Q: What does hybrid DFT (HSE06) give for Hf2 Ni1 Sb1 Ti4 (Pm, No. 6) (+1.6% biaxial strain in the (100) plane)?
A: The theoretical E_gap is 0.00 eV.

Q: What does DFT (PBEsol) give for wurtzite CdSe (+2.4% uniaxial strain along [1-100])?
A: The CBM effective mass is 0.05 m_0.
In the lab, unstrained CdSe (P63mc) shows an electron mass of 0.13 m_e (mean value).